Pnma BaCl2(100) on Pnma Rb2ZnCl4(001)
functional: r2SCAN+rVV10 with HSE06 band edges
valence band offset (BaCl2 relative to Rb2ZnCl4): 0.277 eV
conduction band offset (BaCl2 relative to Rb2ZnCl4): 0.564 eV

BaF2(110) (Fm-3m)/Sr3P2O8(01-12) (R-3m)
functional: r2SCAN+rVV10
work of separation W_sep: 0.736 J m⁻²
minimum atom–atom distance between film and substrate: 2.40 angstrom
dipole-induced potential shift at the interface: -1.00 eV

CuInSe2(110) (I-42d) deposited on ZnSnAs2(110) (I-42d)
functional: r2SCAN+rVV10 with HSE06 band edges
valence band offset (CuInSe2 relative to ZnSnAs2): -0.342 eV
conduction band offset (CuInSe2 relative to ZnSnAs2): -0.244 eV

tetragonal Hf2Ta4N3 (hafnium tantalum nitride) (P42/mnm), (110) facet
functional: DFT-r2SCAN
surface energy σ: 2.51 J m⁻²

KTaO3/KNb0.75Sb0.25O3 on Ba0.5Ca0.5Hf0.5Sn0.5O3(001)
functional: a dielectric-dependent hybrid+SOC
valence band offset (KTaO3 relative to KNb0.75Sb0.25O3): -0.0234 eV
calculated bandgap of KTaO3: 3.62 eV
calculated bandgap of KNb0.75Sb0.25O3: 3.03 eV

Zr(0001) (P63/mmc)/AlN(11-20) (P63mc), coincidence cell 2
functional: r2SCAN+rVV10
minimum atom–atom distance between film and substrate: 2.36 angstrom
dipole-induced potential shift at the interface: 0.958 eV

HgCdTe (68.75% Hg)/HgMgTe (56.25% Hg) heterojunction, pseudomorphic on CdTe(001)
functional: HSE06+SOC
conduction band offset (Hg0.5625Mg0.4375Te relative to Hg0.6875Cd0.3125Te): 0.546 eV
valence band offset (Hg0.6875Cd0.3125Te relative to Hg0.5625Mg0.4375Te): 0.317 eV
calculated bandgap of Hg0.6875Cd0.3125Te: 0.105 eV
calculated bandgap of Hg0.5625Mg0.4375Te: 0.968 eV

I-42d CuInSe2(110) on F-43m ZnSe(110)
functional: r2SCAN+rVV10
work of separation W_sep: 1.06 J m⁻²
minimum atom–atom distance between film and substrate: 2.38 angstrom
dipole-induced potential shift at the interface: 0.0345 eV

Fm-3m Al(100) on Fm-3m BaS(100)
functional: r2SCAN+rVV10
minimum atom–atom distance between film and substrate: 2.46 angstrom
dipole-induced potential shift at the interface: 1.97 eV

Ru(0001)/BaO(001) stack
functional: r2SCAN+rVV10 with HSE06 band edges
n-type Schottky barrier height: 1.47 eV

Cd(0001) on LaScO3(100) (orthorhombic perovskite structure)
functional: r2SCAN+rVV10
interfacial distance: 2.54 angstrom

tetragonal ErPt6Ga intermetallic (P4/mmm)
functional: DFT-r2SCAN
shear modulus G: 70 GPa
modulus of elasticity in tension: 190 GPa

I4/mcm TiSb2(110) on Fm-3m MgO(100)
functional: r2SCAN+rVV10
remark: this method failed a lab check: work of separation
work of separation W_sep: 0.372 J m⁻²

In0.75Ga0.25As0.5625P0.4375/InP heterojunction, pseudomorphic on InP(001)
functional: HSE06+SOC
conduction band offset (InP relative to In0.75Ga0.25As0.5625P0.4375): 0.214 eV
valence band offset (In0.75Ga0.25As0.5625P0.4375 relative to InP): 0.277 eV
calculated bandgap of In0.75Ga0.25As0.5625P0.4375: 0.894 eV
calculated bandgap of InP: 1.38 eV

ZnS(100) (F-43m) deposited on CaGeN2(001) (I-42d)
functional: r2SCAN+rVV10 with HSE06 band edges
valence band offset (ZnS relative to CaGeN2): 0.290 eV
conduction band offset (ZnS relative to CaGeN2): -0.315 eV

Nb5N6(0001) (P63/mcm)/HfMo2(111) (Fd-3m)
functional: r2SCAN+rVV10
work of separation W_sep: 4.48 J m⁻²
minimum atom–atom distance between film and substrate: 2.26 angstrom
contact potential difference: 0.390 eV

trigonal Ni3ZnAl6 intermetallic (P-3m1)
functional: DFT-r2SCAN
magnetization M: 0.00 Bohr magnetons per atom

Ca(110) (Fm-3m)/SiGe(110) (F-43m)
functional: r2SCAN+rVV10
remark: this method failed a lab check: work of separation
work of separation W_sep: 2.72 J m⁻²

P6/mmm HfB2(0001) on P63mc GaN(0001)A, fit 3
functional: r2SCAN+rVV10 with HSE06 band edges
remark: this method failed a lab check: a barrier's change between two metals on one substrate
n-type Schottky barrier height: 1.33 eV
p-type Schottky barrier height: 1.87 eV

Cmcm Nb2B3(010) on C2/c Ta2O5(111)
functional: r2SCAN+rVV10
remark: this method failed a lab check: work of separation
work of separation W_sep: 2.66 J m⁻²

BeO(0001)A (P63mc)/MoS2(0001) (P63/mmc)
functional: r2SCAN+rVV10
work of separation W_sep: 0.377 J m⁻²
minimum atom–atom distance between film and substrate: 2.97 angstrom
dipole-induced potential shift at the interface: 0.0731 eV

monoclinic Al2Si8C9O (P21), partner: Ag(111), face: (1 0 0)
functional: r2SCAN+rVV10
DFT (r2SCAN+rVV10) work of adhesion to the silver (111) surface: 1.71 J m⁻²
wetting ratio with the silver (111) surface calculated using r2SCAN with the rVV10 van der Waals correction: 0.73
interface energy with Ag(111) (r2SCAN+rVV10): 1.89 J m⁻²

MgO(100) (Fm-3m) deposited on ScNiBi(110) (F-43m)
functional: r2SCAN+rVV10 with HSE06 band edges
valence band offset (MgO relative to ScNiBi): -4.24 eV
conduction band offset (MgO relative to ScNiBi): 2.25 eV

ZnO(11-20) (P63mc)/HfS3(001) (P21/m)
functional: r2SCAN+rVV10
work of separation W_sep: 0.392 J m⁻²
minimum atom–atom distance between film and substrate: 2.68 angstrom
dipole-induced potential shift at the interface: 0.821 eV

TaC on ZnTe(110)
functional: r2SCAN with HSE06 band edges
remark: this method failed a lab check: a barrier's change between two contacts on one III–V crystal; this method failed a lab check: a barrier's change between two nitrides or other such compounds on Si or Ge
n-type Schottky barrier height: 1.33 eV
p-type Schottky barrier height: 0.632 eV

CuPd(110) on Pb-ended PbTiO3(100) (tetragonal perovskite structure)
functional: r2SCAN+rVV10
remark: this method failed a lab check: a work of adhesion's change between two substrates
work of separation W_sep: 1.21 J m⁻²
W_ad (capped at 2γ_metal): 1.21 J m⁻²
contact angle: 112 degrees

tetragonal CsK3Ge9 (cesium potassium germanide) (I4mm)
functional: G0W0 from r2SCAN (with r2SCAN's spin-orbit coupling added)
calculated minimum direct band gap (G0W0+SOC): 2.20 eV
calculated difference between the direct and fundamental band gaps (G0W0+SOC): 0.14 eV

MoTe2(0001) (P63/mmc) deposited on InSe(0001) (R3m)
functional: r2SCAN+rVV10 with HSE06 band edges
valence band offset (MoTe2 relative to InSe): 0.524 eV
conduction band offset (MoTe2 relative to InSe): 0.609 eV

ZrSiO4(100) (I41/amd)/Ba4Ta2O9(10-12) (P63/m)
functional: r2SCAN+rVV10
work of separation W_sep: 0.963 J m⁻²
minimum atom–atom distance between film and substrate: 2.08 angstrom
dipole-induced potential shift at the interface: 2.47 eV

La on top of BP(110)
functional: r2SCAN with HSE06 band edges
remark: this method failed a lab check: a barrier's change between two contacts on one III–V crystal; this method failed a lab check: a barrier's change between two nitrides or other such compounds on Si or Ge
n-type Schottky barrier height: 1.24 eV
p-type Schottky barrier height: 0.705 eV

Si(111) (Fd-3m) deposited on ScAl3N4(010) (Cm) [wurtzite (11-20)]
functional: r2SCAN+rVV10 with HSE06 band edges
valence band offset (Si relative to ScAl3N4): 2.71 eV
conduction band offset (Si relative to ScAl3N4): -1.22 eV

MgGeN2(010) (Pna21)/ScAl3N4(010) (Cm) [wurtzite (11-20)]
functional: r2SCAN+rVV10
work of separation W_sep: 4.11 J m⁻²
minimum atom–atom distance between film and substrate: 1.87 angstrom
dipole-induced potential shift at the interface: 0.529 eV